Computed values

SrMg2Pd (space group R3m, rhombohedral) by PBEsol → bulk modulus B 35 GPa
YCuSe2 (space group P3m1, trigonal) by LDA → volume 21.5 A^3/atom